Simulation summary

TASK predicts that an O vacancy with 2 N in place of 2 O beside it near the interface of amorphous SiO2 on amorphous InGaZnO4 (6.4 Å into the amorphous InGaZnO4 from interface 1) (remark: one site in one model; the defect moves or rebonds away from this site; an unsure charge correction; the same calculation in HSE06 missed its lab check) has an Et − Ev (+6/+5), a-InGaZnO₄ of 1.41 eV.
ωB97M-V//ωB97X-D3(BJ) predicts that gaseous Mo(CH3)4Cl has a 2S + 1 of the lowest-energy spin state of 2.
r2SCAN on HSE06 geometries predicts that the C(O)–Si(Al) center in α-Al₂O₃ [R3̄c] (charge +1, spin 1, about C1 symmetry, nucleus: Al with 5 O at 1.81 to 1.99 Å and 1 C at 2.18 Å, 2.18 Å from the atom with the most spin) has a ²⁷Al nuclear quadrupole coupling constant (NQCC) of 4.28 MHz and a spin density integrated over the atom's Voronoi cell of 0.067 electrons.
r2SCAN predicts that an In atom (with a share of the trapped electrons; neighbours O at 2.08, 2.10, 2.12 and 2.22 Å; nearest metal In at 2.99 Å; 1.99 Å from the defect) at an O vacancy with one H 2.5 Å away (charge -1; as H on metal; the missing O was bonded to 4 In; the metals nearest to the vacant site are In at 1.9 Å, In at 2.0 Å, In at 2.0 Å, In at 2.4 Å and In at 3.7 Å) in amorphous multicomponent oxide with In, Ga and Zn cations in a mole ratio of 4:1:1 (remark: a learned potential made the glass; the structure isn't a minimum in HSE06; it may ionize in a larger cell; metals trap two of the electrons, and in HSE06 such forms are almost never as stable as charge +1; includes a lasting rearrangement of the glass) has an additional s electron count in the atom's sphere compared with its defect-free value of 0.06.
r2SCAN gives the F(O)–Ge(La) center in hexagonal La₂O₃ (charge +2, on the O site with 6 La at 2.73 Å, atom: O with 1 Ge at 1.78 Å and 3 La at 2.59 to 2.87 Å, 1.8 Å from the defect) a ground-state Bader charge of O of -1.34 e and an O Bader charge variation ΔQ with respect to the perfect lattice of 0.03 e.
HSE06 on r2SCAN geometries predicts that an O atom (of a hydroxyl; neighbours Ga at 1.84 Å (which has 4 O), In at 2.10 Å (6 O); H at 0.987 Å; 0.99 Å from the defect) at interstitial H (charge -1; as a hydroxyl; nearest metals Ga at 2.2 Å, In at 2.6 Å, Ga at 2.8 Å, Ga at 2.8 Å and Ga at 3.1 Å) in a-InGaO (In:Ga = 1:5) (remark: such values missed their lab check; a learned potential made the glass; metals trap two of the electrons, and in HSE06 such forms are almost never as stable as charge +1; includes a lasting rearrangement of the glass) has an electric quadrupole coupling constant C_Q of the O-17 nucleus of 5.81 MHz and a quadrupolar asymmetry parameter ηQ of 0.67.
r2SCAN+rVV10//rev-vdW-DF2 predicts that atomic Cl adsorbed on Si-terminated TaSi₂(101̄2) precovered with 15.7 Si per nm² (supercell area of 1.53 nm²) (remark: the same calculation in rev-vdW-DF2 missed its lab check on clean surfaces; the surface itself rearranges; the layer rearranges into a lower form than its reference; an adsorbed state may be short-lived; the layer has a lower arrangement that the search missed; the layer is metastable) has a surface binding energy of the adsorbate, Eb (negative if bound) of -3.92 eV.
TASK on r2SCAN+rVV10 geometries gives 2H-MoTe2 (P63/mmc) with F on 6.25% of the Te sites (1.6×10²¹ cm⁻³) (bulk layered crystal, periodic array of neutral dopants, at the undoped r2SCAN+rVV10 lattice, site symmetry 3m, no spin-orbit coupling) (remark: not checked against measurements; another form is close in energy, and other methods may prefer it) a theoretical center of gravity of the majority-spin in-gap impurity band relative to the valence-band maximum of 0.51 eV, a theoretical E_min − E_VBM for the majority-spin impurity band in the gap of 0.05 eV, a theoretical top of the majority-spin in-gap impurity band relative to the VBM of 0.96 eV, a majority-spin in-gap impurity band (IB) filling factor of 49 %, a F-projected weight of the in-gap impurity band (majority spin) of 0.0 % and a degree of localisation of the majority-spin in-gap impurity band on the atoms neighbouring F of 71 %.
r2SCAN predicts that an O atom (bonded to 4 In at 2.13 to 2.42 Å) in a-InGaO (In:Ga = 3:1) (quenched structure 7, no defects) (remark: such values missed their lab check; a learned potential made the glass) has an electric quadrupole coupling constant C_Q of the O-17 nucleus of 2.42 MHz and a quadrupolar asymmetry parameter ηQ of 0.54.
r2SCAN gives Al on Si's site next to Cl on C's site in 4H-SiC [P63mc] (in its lowest form at each charge) (remark: not checked against measurements) a relaxation volume ΔV_rel of the 0 charge state of 14.7 Å3, a rate of change of formation energy with (001) in-plane biaxial tensile strain at charge 0 of -449 meV/%, a lowest slope of formation energy vs. tensile strain among defect orientations, uniaxial stress along [100], charge 0 of -194 meV/% and a maximum ∂E_form/∂ε over orientations, uniaxial tension along [100] with lateral relaxation, charge state 0 of -152 meV/%.
binary-encounter-Bethe (BEB) theory on G0W0 levels//ωB97X-D3(BJ) gives gaseous Hhfac (name: hexafluoroacetylacetone (enol)) (remark: not checked against measurements) a total cross section for ionization by electron impact at 100 eV of 17.9 Å², a total cross section for ionization by electron impact at 200 eV of 16.2 Å², a total cross section for ionization by electron impact at 500 eV of 10.6 Å² and a total cross section for ionization by electron impact at 1000 eV of 6.70 Å².
PBEsol ΔSCF on HSE06 geometries predicts that an N atom (bonded to 3 Si at 1.73 to 1.85 Å; 2.6 Å from the defect's centre; 1.1 Å into the amorphous Si3N4 from the interface) at an O vacancy (charge 0; 0.4 Å into the amorphous SiO2 from the interface) in a stack of layer of SiO₂ on top of Si₃N₄ (remark: atoms' shifts narrowly missed their lab check; one small model of the interface) has a ΔBE (N 1s, same atom, with defect minus without) of -0.05 eV, a N 1s chemical shift due to initial-state effects, relative to the same atom in the defect-free system of 0.19 eV and a final-state component of the N 1s CLS vs. the same atom in the defect-free cell of -0.24 eV.
r2SCAN-D4//ωB97X-D3(BJ) predicts that the gas-phase proton-transfer reaction TaH(CH₃)₂Cl₂ + H₂ → TaH₂(CH₃)Cl₂ + CH₄ (remark: the same calculation in ωB97M-V missed its lab check on transition metals' reaction enthalpies) has a reaction enthalpy ΔHr (298 K) of -4.6 kJ/mol.
r2SCAN+rVV10//rev-vdW-DF2 gives atomic Cl adsorbed on Ni-terminated δ-Ni2Si(100) (axes b < a < c) precovered with 5.7 Cl per nm² (supercell area of 1.05 nm²) (remark: the same calculation in rev-vdW-DF2 missed its lab check on clean surfaces) a surface binding energy of the adsorbate, Eb (negative if bound) of -3.39 eV and a weakening of adsorption relative to the clean surface (positive if weaker) of 0.29 eV.
optB86b-vdW on r2SCAN geometries predicts that La(V) in VN [P6̄m2] (chemical-potential range limited by precipitation of the pure elements or by vacancies forming spontaneously, without other compounds as competing phases) (remark: not checked against measurements) has a solution energy of La under V-rich conditions, relative to bulk La of 7.19 eV and a solution energy of La under N-rich conditions, relative to bulk La of 4.46 eV.
r2SCAN predicts that WC [P6̄m2] (WC prototype, uniaxial deformation normal to the (101̄0) plane, zero transverse strain) has a lowest vibrational frequency of a small supercell strained 18% in tension (rigid translations removed, imaginary shown as negative) of 2.83 THz.